DFT results

Calculations on a (001) slab of HfGe (hafnium germanide) (film thickness ~10 Å) with HSE06 yield a computed band gap of 0.00 eV. Calculations on a (0 0 1)-oriented intermetallic CaNiGa4 surface (Pmma) (film thickness 13.6 Å) with HSE06 yield a computed band gap of 0.00 eV. With r2SCAN, we obtain for intermetallic HfTa5Mn6 (Cmmm) a computed band gap of 0.00 eV. Calculations on a (0 0 1)-oriented intermetallic AuCu2 surface (I4_1/amd) (film thickness 17.2 Å) with v2-sregTM yield a computed band gap of 0.00 eV. With HSE06, we obtain for a (101) film of TaIr (about 11 Å thick ({210} on the underlying cubic axes), with Rh for the outermost Ir) a computed band gap of 0.00 eV. With r2SCAN, we obtain for BaCaCoNaN (Imma) a computed band gap of 0.00 eV. With HSE06, we obtain for intermetallic YPtGa4 (Cmcm) a computed band gap of 0.00 eV. Calculations on ordered Al0.3In0.1Ga0.6P (P1) with r²SCAN+D3(BJ) yield a computed band gap of 1.91 eV. With r2SCAN, we obtain for a (10-11) slab of Rb2HfCl6 (rubidium hafnium chloride) (t_film ≈ 12 Å, surface ∥ parent {111}_cubic) a computed band gap of 4.71 eV. Calculations on the (1 0 0) face of ZrNi2Si2 (zirconium nickel silicide) (P4/nmm) (film thickness 3.8 Å) with HSE06 yield a computed band gap of 0.00 eV. With GFN1-xTB (tight binding), we obtain for Pt2SeS (P4/mmm) a computed band gap of 0.00 eV. Calculations on intermetallic TiPt2 (Immm) with HSE03+SOC yield a computed band gap of 0.00 eV. With HSEsol, we obtain for intermetallic Ti4CoNi3 (Amm2) a computed band gap of 0.00 eV. Calculations on the (1 0 0) face of InAl5As6 (indium aluminum arsenide) (C2) (film thickness 6.1 Å) with HSEsol yield a computed band gap of 1.08 eV. Calculations on Mg3CrN4 (magnesium chromium nitride) (C2/m) with LDA yield a computed band gap of 1.11 eV. With N12-SX, we obtain for the (0001) surface of Mg3YZn3 (P63/m) (9.1 Å film) a computed band gap of 0.00 eV.